Simulation summary

According to DFT-PBEsol, Ba3Ru2NiO9 (P-3m1) (remark: not the ground state; doubtful) has a N(E) within ~0.4 eV of EF of 0.479 states/eV per atom.
At the DFT (r2SCAN) level, Fe_Co in tetragonal Al3CoPd2 (P4/mmm, #123) (1/4 substitution) (remark: doubtful) shows a N(E) within ~0.4 eV of EF of 0.345 states/eV per atom, a spin polarization ratio near the Fermi energy of -2.18 %, a M_tot per cell of 0.997 μB and a highest spin magnetic moment among all atomic sites of 1.309 μB.
At the HSE03 level, Al substituting for Ga in TiIr2Ga (P4/mmm) (1 in 8) shows a N(E) within ~0.4 eV of EF of 0.320 states/eV per atom.
According to hybrid DFT (HSE06), V_Si× (site 2 of 5) in orthorhombic C3GeSi8 (Pmm2, #25) (cell size N_atoms = 48) has a N(E) within ~0.4 eV of EF of 0.126 states/eV per atom.
At the hybrid DFT (HSE06) level, CoRh3Cu4Al8 (Imm2) shows a N(E) within ~0.4 eV of EF of 0.080 states/eV per atom.
At the DFT-PBEsol level, Pb2RuBiO6 (P21/c) (remark: not the ground state) shows a N(E) within ~0.4 eV of EF of 0.325 states/eV per atom, a spin polarization ratio near the Fermi energy of 2.47 %, a Hill shear modulus of 36.53 GPa, a VRH-averaged elastic modulus E of 99.08 GPa, a highest spin magnetic moment among all atomic sites of 1.413 μB and a Poisson's ratio (Voigt–Reuss–Hill average) of 0.356.
At the DFT (r2SCAN) level, V_Y× (5-fold site) in monoclinic yttrium monocarbide (C2/m, #12) (cell size N_atoms = 24) shows a N(E) within ~0.4 eV of EF of 0.488 states/eV per atom.
According to vdW-DF3-opt2, W_Ta in rhombohedral Al3CoTa2 (R-3m, #166) (1/8 substitution) has a N(E) within ~0.4 eV of EF of 0.719 states/eV per atom.
At the DFT (LDA) level, V_In× (next to 2 In and 10 Ti) in orthorhombic In3Ti5 (Cmmm, #65) (cell size N_atoms = 32) shows a N(E) within ~0.4 eV of EF of 1.287 states/eV per atom.
At the r2SCAN+rVV10 level, a neutral Zn vacancy (site 3 of 3) in Ca2Zn4InGa3 (P-4m2) (30-atom cell) shows a N(E) within ~0.4 eV of EF of 0.348 states/eV per atom.
At the HSEsol level, V_Rh× (site 1 of 3) in orthorhombic GeRh5Sc6 (Immm, #71) (cell size N_atoms = 24) shows a N(E) within ~0.4 eV of EF of 0.378 states/eV per atom.
According to r2SCAN+rVV10, V_W× in trigonal NbS8Ta2W (P3m1, #156) (cell size N_atoms = 48) (remark: doubtful: the cells may differ in a second way, such as a distortion that only some of them made, so their differences needn't come from the stated change) has a N(E) within ~0.4 eV of EF of 0.595 states/eV per atom.